HISS + transition-state theory with r2SCAN prefactors gives interstitial H in amorphous In-Ga-Zn oxide (In:Ga:Zn = 3:2:1) (174-atom sample no. 2) (remark: a learned potential made the glass; the activation energy is too high, to judge by measurements) a log10 of the effective defect diffusivity in cm²/s at 100 °C, Fermi level at the conduction band minimum, including trapping at charge -1 of -16.3.
PBEsol on r2SCAN geometries predicts that Sn hopping between interstitial positions in TaSi2 [P6222, hexagonal] (remark: not checked against measurements) has an Em along [001] of 2.26 eV, an Em (3D), upper bound of 2.73 eV and a highest saddle-point energy along the Sn diffusion path relative to bulk Sn of 7.84 eV.
harmonic transition-state theory on RPBE//rev-vdW-DF2 predicts that the dissociation of adsorbed SiHCl3 into adsorbed SiCl3 and adsorbed H on the Si-terminated (011) surface of MnP-type RhSi (b < a < c setting) precovered with 10.1 F per nm² (slab cell with a surface area of 1.58 nm²) (remark: the surface itself rearranges; the layer rearranges into a lower form than its reference; the layer has a lower arrangement that the search missed; counts from the reactant's rearranged layer; the top may be too high, as its layer is in a higher form than the reactant's; may include a further rebuilding of the surface; may be too fast, as any rise to the separated fragments isn't counted; the reactant is unbound in this method, so this means little) has a log10 k_fwd (s⁻¹) at 200 °C of 0.1, a log10 k_fwd (s⁻¹) at 300 °C of 2.1 and a log10 k_fwd (s⁻¹) at 400 °C of 3.6.
r2SCAN meta-GGA predicts that a Ga atom (neighbours O at 1.89, 1.90 and 1.92 Å; H at 1.54 Å; nearest metal Ga at 3.10 Å; 1.54 Å from the defect) at interstitial H (charge -1; as H on metal; nearest metals Ga at 1.5 Å, In at 2.5 Å, Ga at 2.8 Å, Ga at 2.9 Å and Ga at 3.2 Å) in a-InGaO (In:Ga = 1:5) (remark: not checked against measurements; a learned potential made the glass; usually not the lowest form at this charge; without the cell's charged background, about 0.2 eV higher per unit of positive charge; with the core hole its sign may differ) has a ΔEB(Ga 1s, initial state) with respect to the pristine-film Ga average of 0.03 eV and an initial-state Ga 1s core-level shift (CLS) from the same atom's binding energy in the pristine structure of -0.07 eV.